| crystal | space group | system | method | result | experiment |
|---|---|---|---|---|---|
| GaAl5P2Sb4 | Cm | - | PBEsol | lattice constant a 15.48 Å; lattice constant b 4.179 Å; lattice constant c 10.02 Å | - |
| tetragonal GaAgS₂ | - | - | PBEsol | lattice constant a 5.650 Å; lattice constant c 10.49 Å; density 4.795 g/cm³; mean distance to the nearest neighbour 2.341 Å; mean distance from S to its 4 nearest neighbours 2.394 Å | a = 5.742, c = 10.26 Å (single crystal), density = 4.58 g/cm³ |
| Al₂GaP₂As | P3m1, #156 | - | PBEsol | lattice constant a 3.909 Å; lattice constant c 9.573 Å | - |
| Ni2GeSi | Pmm2 | - | PBE | lattice constant a 2.568 Å; lattice constant b 3.598 Å; lattice constant c 5.970 Å | - |
| TiZrSi₂ | Pmc2₁, #26 | Hf_Zr, dopant: Hf, 25% | r2SCAN | lattice constant a 3.711 Å; lattice constant b 5.159 Å; lattice constant c 6.778 Å; mean distance from the doped site to its 7 nearest neighbours 2.707 Å; change in volume per atom -0.618 % | - |
| AlGa₅PAs₅ | P3m1, #156 | Te_As (site 4 of 5), dopant: Te, 20% | PBE | lattice constant a 4.064 Å; lattice constant c 20.67 Å; mean distance from the doped site to its 4 nearest neighbours 2.736 Å; change in volume per atom 6.224 % | - |
| Ga₃AsSb₂ | P3m1, #156 | Ge_Sb (site 2 of 2), dopant: Ge, 12.5% | PBE | lattice constant a 4.255 Å; lattice constant c 10.49 Å; mean distance from the doped site to its 4 nearest neighbours 2.485 Å; change in volume per atom -1.904 % | - |
| Cd2MnS3 | Imm2 | - | PBEsol | lattice constant a 4.052 Å; lattice constant b 12.10 Å; lattice constant c 5.696 Å; density 4.472 g/cm³; mean distance to the nearest neighbour 2.424 Å; shortest distance between two atoms 2.370 Å | - |
| SnZrS₄ | P3m1, #156 | - | PBE+D3(BJ) | lattice constant a 3.651 Å; lattice constant c 23.23 Å | - |
| Ga₃In₂PAs₄ | Cm, #8 | Fe_Ga (site 2 of 3), 1 of 9 replaced | r2SCAN | lattice constant a 7.102 Å; lattice constant b 4.102 Å; lattice constant c 16.92 Å; mean distance from the doped site to its 4 nearest neighbours 2.444 Å; change in volume per atom -0.285 % | - |
| CoCdO₂ | R3̄m, #166 | Ga_Cd, dopant: Ga, 25% | PBEsol | lattice constant a 3.104 Å; lattice constant c 15.36 Å; mean distance from the doped site to its 6 nearest neighbours 2.071 Å; change in volume per atom -2.300 % | - |
| corundum V₂O₃ | - | F_O, 1 of 24 replaced | PBEsol | lattice constant a 4.792 Å; lattice constant c 14.26 Å; mean distance from the doped site to its 4 nearest neighbours 2.108 Å; change in volume per atom 0.828 % | - |